Computed values

With r2SCAN-L, we obtain for a cobalt dopant on a ruthenium site (site 4 of 7) in trigonal Ru7Ir5 in #156 (Co doping level: 14.3%) a density of states within about 0.4 eV of the Fermi energy of 0.982 states/eV per atom, a degree of spin polarisation around E_F of 0.85 %, a total spin magnetic moment of the cell of 1.367 μB and a maximum atom-resolved spin moment of 1.395 μB.
Calculations on orthorhombic Sr3AsSb in #59 with DD-RSH-CAM yield a calculated band gap of 1.46 eV.
With r2SCAN meta-GGA, we obtain for a neutral Hf vacancy in HfZrAsP in P-3m1 (32-atom cell) an average outward breathing displacement of the defect's nearest neighbours of -0.033 Å and a maximum change in position of a host atom of 0.075 Å.
With PET-MAD-S 1.6 (machine-learned potential), we obtain for a neutral calcium antisite on the tin site in cubic CaLaInSn in #216 (32-atom cell, chemical potentials of the pure elements) a ΔE_f of 0.96 eV.
Calculations on a neutral gold monovacancy in tetragonal ZrAuGa2 in #123 (32-atom cell, chemical potentials of the pure elements) with r2SCAN meta-GGA yield a ΔE_f of 1.40 eV.
Calculations on the (001) facet of orthorhombic Pd6Au5Al in #71 (18.7 Å thick film) with r2SCAN meta-GGA yield an E_surf of 1.23 J m⁻².
With r2SCAN meta-GGA, we obtain for the (100) facet of tetragonal SrMnSb2 in #129 (6.5 Å thick film) (remark: not the ground state) a density of states within about 0.2 eV of the Fermi energy of 0.522 states/eV per atom, a degree of spin polarisation around E_F of 41.85 % and a maximum atom-resolved spin moment of 3.138 μB.
Calculations on the (010) facet of orthorhombic SrAu2AgGe in #44 (9.0 Å thick film) with r2SCAN+D3(BJ)-ATM yield a density of states within about 0.2 eV of the Fermi energy of 0.404 states/eV per atom.
Calculations on monoclinic BaLa5Sb6 in #12 with MACE-MPA-0 (machine-learned potential) yield a min. optical phonon freq. at Γ (imag. as negative) of 64.76 cm⁻¹.
Calculations on a lead dopant on an yttrium site in cubic YB6 in #221 (sublattice concentration 1/8) with r2SCAN+SOC yield a density of states within about 0.4 eV of the Fermi energy of 0.130 states/eV per atom.
With MACE-MPA-0 (machine-learned potential), we obtain for Fe substituting for Ru in TaRuCoZn in F-43m (1 in 8) a substitution energy E_sub of 0.75 eV.
Calculations on the (110) facet of tetragonal Hf4RuZn3 in #123 (9.2 Å thick film) with DFT (PBEsol) yield a density of states within about 0.2 eV of the Fermi energy of 0.752 states/eV per atom.
With HSE06 hybrid DFT, we obtain for tetragonal CeRu4Sn6 in #121 a formation energy per atom of -0.47 eV atom⁻¹.
With r2SCAN meta-GGA, we obtain for orthorhombic Rb2SbF5 in #63 an electron band mass of 1.06 mₑ.
With TM, we obtain for a thallium dopant on an indium site in tetragonal MgIn2Bi in #123 (sublattice concentration 1/16) a density of states within about 0.4 eV of the Fermi energy of 0.454 states/eV per atom.
Calculations on Sb substituting for Sn (site 4 of 5) in Sn5Ge3Si4 in P3m1 (6.67% Sb) with DFT (PBEsol) yield a calculated HOMO-LUMO energy gap ΔE_HL of 0.000 eV.
Calculations on monoclinic Mn2Ni4Zn3 in #12 with MACE-MPA-0 (machine-learned potential) yield a mean atomic volume of 12.3 Å^3/atom.
With DFT (PBEsol), we obtain for the (010) facet of orthorhombic Zr3MoRu2Si3 in #38 (17.7 Å thick film) a WF of 4.01 eV.
With HSE06 hybrid DFT, we obtain for Cs substituting for Ra in Ra2YOsO6 in Fm-3m (1 in 8) (remark: not the ground state; doubtful: it includes the strain energy of another functional's geometry) a substitution energy E_sub of 4.24 eV.
Calculations on a (001) film of Sr3Rh4Zn2 (about 8 Å thick (on the ordered crystal's own axes)) with WC+SOC yield a density of states within about 0.2 eV of the Fermi energy of 1.022 states/eV per atom.
With r2SCAN+D3(BJ), we obtain for Nb4ZnSnC2 in P-6m2 a mean atomic volume of 15.0 Å^3/atom.
Calculations on the (100) facet of monoclinic CoPSe in #14 (5.5 Å thick film) with DFT (PBEsol) yield an E_surf of 0.65 J m⁻².
With DFT (PBEsol), we obtain for a neutral Sc-on-Sn antisite (next to 4 Sc and 8 Sn) in LaScSn6 in P4/mmm (32-atom cell, from the pure elements) (remark: doubtful) a ΔE_f of -1.19 eV.
Calculations on a neutral titanium monovacancy in cubic TiPdGe in #216 (48-atom cell, chemical potentials of the pure elements) with HSE06 hybrid DFT (remark: doubtful: it includes the strain energy of another functional's geometry) yield a ΔE_f of 4.28 eV.